First-principles data

DFT-HSE06 run on N vacancy near the interface of Si3N4 deposited on the polar faces of Al0.25Ga0.75N, depth 5.8 Å in Al0.25Ga0.75N, interface 2 = N-polar (000-1) Al0.25Ga0.75N meeting Si3N4, 2 Al + 2 Ga nearest neighbours (remark: one site in one model; this method missed its lab check) finished: vertical level above valence band of Al0.25Ga0.75N (charge +2 to +1) = 1.94 eV, relaxation energy after the vertical transition (charge +2 to +1) = 1.03 eV, mass-weighted displacement ΔQ between the charge states (+2/+1) = 3.4 amu^½ Å
ωB97X-D3(BJ) run on transition state of the gas-phase silylation Ru(C2H5)Cp(CO)2 + SiHCl3 → Ru(SiCl3)Cp(CO)2 + C2H6, on the singlet surface finished: magnitude of the imaginary frequency = 97 cm-1, Ru-H distance (additional bond between the two reactants) = 1.58 Å, Ru-H Mayer bond order (additional bond between the two reactants) = 0.57, total Hirshfeld charge on the first reactant's atoms = 0.16 e
scalar-relativistic r²SCAN run on isolated neutral Hf–Hf atom pair, lowest state found, referenced to the free atoms (remark: not checked against measurements) finished: interaction energy (0.4 Å apart) = 9854.5 eV, interaction energy (0.45 Å apart) = 6841.4 eV, interaction energy (0.5 Å apart) = 4834.2 eV, interaction energy (0.6 Å apart) = 2474.1 eV, interaction energy (0.7 Å apart) = 1319.4 eV, interaction energy (0.8 Å apart) = 742.8 eV
DFT-HSE06 run on one F atom replacing one O atom in amorphous In-Zn oxide (In:Zn atomic ratio 1:2), on O site, pre-defect bond distances 1.99 Å to Zn and 2.17/2.19/2.35 Å to In (remark: a learned potential made the glass; not checked against measurements; one site in one model) finished: transition level below conduction band (+1/-1) = -1.39 eV
DD-r²SCAN + one-dimensional multiphonon theory with HSE06 coupling run on 4H-SiC (space group P63mc), Ir on Si's site, on the hexagonal site of Si, net spin 0 μB at charge +1 and 1 μB at charge 0 (remark: from an extrapolated curve; other routes probably dominate; such values missed their lab check badly, and real capture can be far faster) finished: direct multiphonon capture cross-section at 300 K (electron capture at charge +1) = 4e-20 cm²
rev-vdW-DF2 run on α-cristobalite SiO2(101) with 4.9 single silanols per nm², band of the symmetric C-H stretch of CH2 bonded to C and Si (one mode per cell) at the reacting site after the step O-H* + Si(nPr)Cl3 → O-Si(nPr)Cl2* + HCl, 1.6 nm² cell (remark: not checked against measurements; the product may have lower forms) finished: infrared intensity (per cell, field normal to the surface) = 0.3 km/mol
PBE0-D3(BJ) run on gas-phase reaction TaF4(hmds) → TaF4 + hmds, hmds: bis(trimethylsilyl)amido (remark: not checked against measurements) finished: bond dissociation enthalpy at 298 K = 428.3 kJ/mol, reaction entropy at 298 K and 1 bar = 229 J/(mol K)
HSE06 + Boltzmann transport with a constant mean free path run on Bi2 Pd3 S2 (space group I213, No. 199), cell and coordinates from the r²SCAN meta-GGA (remark: not checked against measurements) finished: transverse orbital magnetoresistance Δρ/ρ (averaged over three axes, with field times mean free path at 100 T nm) = 0.92 %, transverse orbital magnetoresistance Δρ/ρ (averaged over three axes, with field times mean free path at 1000 T nm) = 41 %, longitudinal orbital magnetoresistance Δρ/ρ (averaged over three axes, with field times mean free path at 100 T nm) = 0.54 %, longitudinal orbital magnetoresistance Δρ/ρ (averaged over three axes, with field times mean free path at 1000 T nm) = 20 %
RPBE//r²SCAN+rVV10 run on Cl-terminated Si0.5Ge0.5(100)-(2×1) surface with one Cl per dimer atom, etch step (*Si)2GeCl2 + Cl(g) → (*Si)GeCl3 + *Si• (Cl• breaking the Ge-Si back bond, from the Ge side; once the site has reacted with 1 Cl2), 1.22 nm² cell, Ge site starting with 2.14 and 2.24 Å bonds to Cl and 2.37 and 2.46 Å bonds to Si (remark: not checked against measurements; includes the strain of a crowded layer; one random arrangement of the alloy; without the halogen atom's spin-orbit coupling) finished: adsorption energy before reaction (negative if bound) = -0.12 eV
PBE0-D3(BJ)//ωB97X-D3(BJ) run on reaction SF6(g) + e⁻ → SF5⁺(g) + F⁻(g) + e⁻ (remark: not checked against measurements) finished: thermochemical threshold energy at 0 K = 10.68 eV
LAK + defect scattering theory run on Co1 Si2 (space group Fm-3m, No. 225), In_{Si} (remark: not checked against measurements) finished: residual resistivity in the dilute limit = 3.68 μΩ cm per at.%
r²SCAN on r²SCAN+rVV10 geometries run on threefold-coordinated (sp²) amorphous BN, reaction B-N + H2 → B-H + H-N of one molecule with one B-N bond, single reaction site picked for a low TS: breaking bond 1.48 Å, first shell of attacked B 3 N, first shell of leaving N 3 B, angles to the bond at leaving atom 102° and 143° (remark: not checked against measurements; the glass is a bond-switching model) finished: energy of the molecule beside the bond before it reacts (relative to the free gas and the empty glass) = -0.07 eV
LAK on r²SCAN geometries run on amorphous InGaZnO4 with a low mass density of 4.75 g cm⁻³, O atom (bonded to 2 Ga and 1 Zn; 2.84 Å from the defect) at an O vacancy holding two H (charge +2; as one H on metal and a hydroxyl; the missing O was bonded to 2 In and 1 Ga; nearest metals Ga at 1.7 Å, In at 2.0 Å, In at 2.4 Å, Ga at 3.3 Å and Zn at 3.8 Å) (remark: such values missed their lab check; a learned potential made the glass; the sign means little, as η is near 1) finished: quadrupole coupling C_Q of ¹⁷O = -4.70 MHz
HSE06-D3(BJ)//r²SCAN+rVV10 run on hydrogen-covered silicon (110) surface, reaction GeCl2(g) + H* → GeHCl2* (insertion in a surface bond) at a surface Si atom, slab model with a 1.25 nm² lateral cell (remark: not checked against measurements) finished: adsorption energy before reaction (negative if bound) = -0.66 eV, reaction energy (from the separated reactants to the product) = -1.09 eV
rev-vdW-DF2 run on CCHCHC(C)CHC on the (111) surface of iridium (remark: this method missed its lab check) finished: formation energy (against CH4(g) and H2(g)) = 7.15 eV
LAK + Boltzmann transport with a constant mean free path run on Be17 Zr2 (space group R-3m, No. 166), cell and coordinates from the r²SCAN meta-GGA (remark: the same calculation in r2SCAN missed its lab check) finished: apparent carrier density from the size of the mean Hall coefficient at 295 K = 4.65 ×10²² cm⁻³, Hall mobility at 295 K per nm of mean free path = 0.732 cm²/(V s)
HSE06 ΔSCF on r²SCAN geometries run on N2 O1 Si2 (space group Cmc21, No. 36), (H_{i}–N_{O}) defect complex, charge 0, atom: N with 1 H at 1.02 Å and 2 Si at 1.71 Å, part of the defect (remark: such values missed their lab check) finished: core-level N 1s binding-energy shift (relative to the perfect crystal) = 0.05 eV
PBEsol on r²SCAN+rVV10 geometries run on periodic (100) heterostructure of rutile-structured TiO2 and HfO2, layers 5 and 1 cation planes thick, unstressed P2 cell, in the ideal rutile frame (remark: not checked against measurements; the rutile cell can't hold a distortion that may lower it) finished: mean Born effective charge of Ti along a = 5.94 e, mean Born effective charge of Ti along b = 6.23 e, mean Born effective charge of Ti along c = 7.48 e, mean Born effective charge of Hf along a = 7.14 e, mean Born effective charge of Hf along b = 5.93 e, mean Born effective charge of Hf along c = 6.11 e
PBE0-D3(BJ) run on gaseous Li(OEt) finished: dipole moment = 5.37 D, HOMO energy = -5.70 eV, calculated HOMO-LUMO gap = 4.68 eV, zero-point energy = 183.5 kJ/mol, standard entropy at 298 K = 293 J/(mol K), harmonic wavenumber of the strongest infrared band = 1286 cm-1
DFT-HSE06 run on beta-Si3N4 (space group P63/m, No. 176), (Va_{N}–C_{Si}) defect complex, charge -2, spin 1/2, on the N site with 3 Si at a mean 1.74 Å, about C1 symmetry, nucleus: Si with 4 N at 1.72 to 1.73 Å, 2.59 Å from the atom with the most spin (remark: the isotropic part lacks core polarization) finished: principal ²⁹Si hyperfine value (smallest in size) = -55.0 MHz, principal ²⁹Si hyperfine value (middle in size) = -55.2 MHz, principal ²⁹Si hyperfine value (largest in size) = -66.0 MHz
a collision-limit estimate on ωB97M-V//PBE0-D3(BJ) run on gas-phase reaction GaBr3(PH3) → GaBr3 + PH3 (remark: not checked against measurements) finished: log10 of an upper bound on the high-pressure rate constant in s⁻¹ (200 °C) = 10.8, log10 of an upper bound on the high-pressure rate constant in s⁻¹ (300 °C) = 11.9, log10 of an upper bound on the high-pressure rate constant in s⁻¹ (400 °C) = 12.7
r²SCAN molecular dynamics run on graphite(0001), one impact of a neutral 14 eV Ar atom, incident at 60° from the normal, on a line that passes 1.38 Å from C at the top and 1.31 Å from C at the top, slab at 0 K, depths below the host's highest atom, negative above it (remark: one trajectory, not a mean) finished: depth of the projectile (at 1.3 fs) = -3.40 Å, depth of the projectile (at 9.2 fs) = -3.07 Å, depth of the projectile (at 17.1 fs) = -2.75 Å, depth of the projectile (at 25.1 fs) = -2.44 Å, depth of the projectile (at 33.4 fs) = -2.17 Å, depth of the projectile (at 42.1 fs) = -1.98 Å
DFT-r2SCAN run on Mn at the Σ27 (115)[1-10] symmetric tilt grain boundary in fcc Cu, substituting on the most compressed Cu site, one solute atom per 1.00 nm² (remark: this method missed its lab check) finished: segregation energy from a substitutional site in bulk Cu (negative if bound) = 0.18 eV
DFT-r2SCAN run on an interstitial O2 molecule in amorphous In-Zn oxide (In:Zn = 2:1), at a site beside a void where it rests at charge 0 as a triplet O2 molecule, with O bonded to no metal, and O bonded to Zn at 2.27 Å, Zn at 2.45 Å, Fermi level at the conduction band minimum, against O2 gas (remark: a learned potential made the glass; not checked against measurements, and a related check on crystals missed; without dispersion; one site in one model; in a larger cell the conduction band may take its electrons) finished: formation energy (charge -1) = 0.64 eV